DFT results

* Ta$_{3}$W$_{2}$Mo$_{3}$ in Pmmm, orthorhombic: r2SCAN meta-GGA density of states within about 0.2 eV of the Fermi level 0.487 states/eV per atom
* VTe$_{2}$ in P6$_{3}$mc, hexagonal: DFT-LDA density of states within about 0.2 eV of the Fermi level 0.944 states/eV per atom, largest spin moment on one atom 0.000 μB, spin polarisation near the Fermi level -0.98 %
* AgAl$_{4}$ in R$\bar{3}$m, rhombohedral: HSE06 hybrid DFT density of states within about 0.2 eV of the Fermi level 0.252 states/eV per atom
* YRuPO in P4/nmm, tetragonal, (001)-plane biaxial strain: -0.5%: LDA+SOC density of states within about 0.2 eV of the Fermi level 0.306 states/eV per atom
* Hf5ZrSe3 in R3: r2SCAN meta-GGA density of states within about 0.2 eV of the Fermi level 0.317 states/eV per atom, shear modulus (Hill average) 46.57 GPa, Young's modulus (Hill average) 123.7 GPa, elastic constant C11 160.7 GPa, elastic constant C12 98.51 GPa, elastic constant C13 84.10 GPa
* Zr$_{3}$MoC$_{4}$ in R$\bar{3}$m, rhombohedral: HSE06 hybrid DFT density of states within about 0.2 eV of the Fermi level 0.173 states/eV per atom
* MgYAg2 in P4/mmm: HSE06 hybrid DFT density of states within about 0.2 eV of the Fermi level 0.517 states/eV per atom, mean Fermi velocity 6.029 10⁵ m/s
* Mg$_{2}$NiAl in P6$_{3}$/mmc, hexagonal, uniaxial ε_[1$\bar{1}$00] = +1.5%, ε$_{⊥}$ = 0: DFT (PBEsol) density of states within about 0.2 eV of the Fermi level 0.364 states/eV per atom, energy relative to the unstrained cell 1.539 meV/atom, uniaxial stress, positive in tension 1.977 GPa
* V$_{5}$CoSi$_{2}$ in P$\bar{4}$m2, tetragonal: r2SCAN meta-GGA density of states within about 0.2 eV of the Fermi level 0.732 states/eV per atom
* CoPt$_{5}$ in Cmmm, orthorhombic: PBEsol+SOC density of states within about 0.2 eV of the Fermi level 1.303 states/eV per atom, largest spin moment on one atom 1.975 μB, largest orbital moment on one atom, in size 0.072 μB
* Y3CoAl3Si2 in P-62m: N12 density of states within about 0.2 eV of the Fermi level 0.284 states/eV per atom
* Pt$_{6}$GaSn in Fm$\bar{3}$m, cubic: DFT (PBEsol) density of states within about 0.2 eV of the Fermi level 0.496 states/eV per atom
* SrIrNi in Imma, orthorhombic: HSE06 hybrid DFT density of states within about 0.2 eV of the Fermi level 0.452 states/eV per atom, shear modulus (Hill average) 49.74 GPa, Young's modulus (Hill average) 130.8 GPa, Poisson's ratio (Hill average) 0.315, longitudinal speed of sound in a polycrystal 4.182 km/s, transverse speed of sound in a polycrystal 2.173 km/s
* Ta4As5 in I4/m: SOGGA density of states within about 0.2 eV of the Fermi level 0.503 states/eV per atom
* PtPdZnGa in P4mm: optB86b-vdW density of states within about 0.2 eV of the Fermi level 0.286 states/eV per atom, mean Fermi velocity 8.129 10⁵ m/s
* NbF$_{4}$ in I4/mmm, tetragonal: r2SCAN+rVV10 density of states within about 0.2 eV of the Fermi level 0.457 states/eV per atom, shear modulus (Hill average) 38.68 GPa, Young's modulus (Hill average) 94.74 GPa, elastic constant C11 311.8 GPa, elastic constant C12 27.24 GPa, elastic constant C13 0.55 GPa